## H/4H-SiC(0001) at a coverage of one H on every surface Si site, etch step (*C)3Si• + Br2(g) → (*C)3SiBr + Br(g) (the dangling bond taking Br from Br2), in-plane cell area of 0.98 nm²
HSE06-D3(BJ)//r2SCAN+rVV10 results
remark: this method missed its lab check on barriers; no saddle was found; on the hexagonally stacked one of this polytype's two terraces; semilocal DFT tends to lower or remove radicals' barriers
overall energy barrier (largest increase from any state to a subsequent one, including desorption): 0.35 eV

## α-Al2O3 (R-3c), O self-interstitial complexed with La substituting for Al (O_i–La_Al), global-minimum configuration found for each charge state
DD-r2SCAN results
remark: not checked against measurements
relaxation volume (charge state -2, electron reservoir at the VBM): 28.6 Å3
charge-state -2 relaxation volume, Fermi level pinned to the conduction band edge: 12.5 Å3
strain derivative of the defect formation energy, dE_f/dε, for biaxial tension in the (001) plane, q = -2, EF at the VBM: -1161 meV/%
strain sensitivity of the defect formation energy under [100] uniaxial tensile stress, signed minimum over orientations (q = -2, Fermi level at VBM): -437 meV/%
max. dE_f/dε over orientations (uniaxial stress ∥ [100], tensile ε > 0, q = -2, EF = E_VBM): -385 meV/%

## the reaction SiH2I2* → SiH2I* + I* on Si-terminated NbSi2(10-12) precovered with 16.9 Nb per nm², 1.53 nm² cell
r2SCAN+rVV10//rev-vdW-DF2 results
remark: the same calculation in rev-vdW-DF2 missed its lab check on clean surfaces' barriers; the layer has a lower arrangement that the search missed; the surface itself rearranges; the layer rearranges into a lower form than its reference; the layer is metastable; no saddle, as the path falls straight to the products; a reactant or product has no intact minimum; further bonds break past the saddle
apparent activation energy along the proposed path, relative to the reactant in the gas phase: -1.31 eV

## gas-phase electron-impact dissociative ionization e + FeBr(CO)3 → FeBr(CO)2⁺ + CO + 2e
CCSD(T)//ωB97X-D3(BJ) results
remark: not checked against measurements; a large triples correction; a ground state's spin is unsure
thermochemical reaction threshold ΔE(0 K): 8.74 eV

## pristine GaN(10-10), ordered monolayer of the sulfonic acid C18H38O3S (R-SO3H → RSO3* + H*, R = octadecyl, H* on a surface anion), Γ = 4.06 molecules nm⁻², 2/cell
optB88-vdW on rev-vdW-DF2 geometries results
remark: not checked against measurements
ΔE_rxn per molecule (vs uncoated surface + gas, negative if favourable): -5.69 eV

## InGaZnO4 (P2/m), O vacancy complexed with an O vacancy (V_O–V_O), Ga and Zn ordered in rows, charge +1, spin 1/2, on the O site with 3 In and 1 Zn at a mean 2.12 Å and the O site with 3 In and 1 Zn at a mean 2.12 Å, about C2h symmetry, nucleus: Ga with 5 O at 1.88 to 2.15 Å, 3.62 Å from the atom with the most spin, mean of 4 alike
DD-PBE0 on HSE06 geometries results
remark: this charge is never the stable one; the isotropic part lacks core polarization
gallium-69 contact hyperfine constant: 14.8 MHz
⁶⁹Ga anisotropic hyperfine parameter b (A∥ = a + 2b): 0.15 MHz

## ferroelectric LiNbO3, Ca substituting for Nb (Ca_Nb)
r²SCAN results
r_min(Ca–O), charge state q = +1: 2.20 Å
calcium displacement from the lattice site in the +1 charge state: 0.15 Å
r_min(Ca–O), charge state q = -3: 2.19 Å
calcium displacement from the lattice site in the -3 charge state: 0.02 Å

## SiMe3Cl adsorbed on bare ZrN(100), coverage 0.73 per nm², intact
rev-vdW-DF2 results
remark: the program warned about an electronic state; at best metastable, as a reacted form is lower in r2SCAN+rVV10
shortest adsorbate–surface Cl–Zr distance: 2.89 Å

## the gas-phase ligand exchange HfI4 + In(CH3)3 → Hf(CH3)I3 + In(CH3)2I
transition-state theory with Eckart tunneling on ωB97M-V//ωB97X-D3(BJ) results
remark: not checked against measurements; overstated, as the saddle lies below the reactants
log10 of the ratio of reaction rate to collision rate at 100 °C in the high-pressure limit: -3.5
log10 of the ratio of reaction rate to collision rate at 200 °C in the high-pressure limit: -4.0
log10 of the ratio of reaction rate to collision rate at 300 °C in the high-pressure limit: -4.3
log10 of the ratio of reaction rate to collision rate at 400 °C in the high-pressure limit: -4.5

## grain-boundary diffusion of interstitial B along the Σ5 (210)[001] STGB of CsCl-type RuAl
r²SCAN results
remark: not checked against measurements
energy barrier to migration along [001]: 0.78 eV
energy barrier to migration along [1-20]: 2.62 eV
lowest-direction migration energy relative to bulk: -0.60 eV
migration barrier in the easiest direction minus the bulk's, plus the segregation energy: -1.80 eV

## reactant complex of the gas-phase ligand exchange SiH2(CH2CH3)(N(CH3)2) + Zn(C2H5)2 → SiH(CH2CH3)2(N(CH3)2) + ZnH(C2H5), multiplicity: singlet
ωB97X-D3(BJ) results
distance between the Zn and H atoms that become bonded in the reaction: 3.17 Å
Mayer bond order of the new Zn–H bond made by the reaction: 0.00

## wurtzite AlN (P63mc), Ge on Al's site next to Sc on Al's site, charge 0, spin 1/2, about C1 symmetry, nucleus: Sc with 4 N at 2.05 to 2.10 Å, part of the defect, 2.86 Å from the atom with the most spin
DD-PBE0 on HSE06 geometries results
remark: not checked against measurements; this charge is never the stable one
⁴⁵Sc quadrupolar coupling constant CQ: -12.6 MHz

## reaction in which H2SO5 in water oxidizes the germanium–silicon bond of the SiGe model cluster GeH(SiH3)(OH)-SiH3, +3 explicit H2O, [etchant] = 1 mol/L, preassociated, alternative to the lowest path, stepwise oxidation
ωB97M-V/SMD//B3LYP-D4 results
remark: this method missed its lab check; ωB97M-V's barriers for Ge and SiGe are far above those from measured etch rates
activation free energy at 25 °C (largest rise from the reactants or any earlier minimum): 83.2 kJ/mol

## gas-phase dissociation NbCl4(NHtBu) → NbCl4 + NHtBu
r2SCAN-D4//ωB97X-D3(BJ) results
remark: not checked against measurements
bond dissociation energy (BDE) at 0 K: 2.65 eV

## MgZnO2 (Pmc21), interstitial Ar, an ordered alloy, with the pure elements as reservoirs
HSE06 results
remark: a lower state may be missing; not checked against measurements
formation energy (EF = Eg/2): 5.46 eV
defect charge state q (EF at midgap): 0.00 e
formation energy at the VBM for charge state 0: 5.46 eV

## polar orthorhombic (Pca21) HfO2 with Y on 12.5% of the cation sites and compensating vacancies on 3.12% of the O sites, with the dopants filling adjacent cation planes in turn, normal to the polar phase's b axis, cell and ions relaxed to zero stress, Hf28Y4O62 cell, single-domain state, 1 along the long axis, 3 along P measured from the fluorite phase
PBEsol results
remark: not checked against measurements
piezoelectric stress constant e33: -0.99 C m⁻²
piezoelectric stress constant e31: -0.89 C m⁻²
piezoelectric stress constant e32: -1.19 C m⁻²
piezoelectric stress constant e15: 0.00 C m⁻²
piezoelectric stress constant e24: 0.58 C m⁻²